First-principles data

At the r2SCAN+rVV10 level, the reaction O-GaEt(OH)* + H2O → O-Ga(OH)2* + C2H6 (co-reactant's ligand exchange; following O-H* + GaEt3 → O-GaEt2* + C2H6 and then O-GaEt2* + H2O → O-GaEt(OH)* + C2H6; the grafted Ga is bonded to one O and one OH of the surface) on low-cristobalite SiO₂(101) carrying 4.9 single (Q³) SiOH groups per 100 Å² (slab area 1.63 nm² per cell) (remark: this method missed its lab check on barriers; a higher saddle may lie on the way) shows an activation energy E_a measured from the adsorbed state of 1.87 eV, an energy of the transition state with respect to the infinitely separated reactants of 0.84 eV and a ΔE‡_rev (from an intermediate) of 1.76 eV.

According to r2SCAN+rVV10, the etch step (*Ge)2(*GeH)Ge• + Br2(g) → (*Ge)2(*GeH)GeBr + Br(g) (the dangling bond taking Br from Br2) on dimerized Ge(100)-(2×1) with one terminal Ge-H bond per dimer atom (supercell cross-section 1.28 nm²) (remark: this method missed its lab check on barriers; no saddle was found; semilocal DFT tends to lower or remove radicals' barriers) has a barrier height above the first point on the reaction path of 0.00 eV.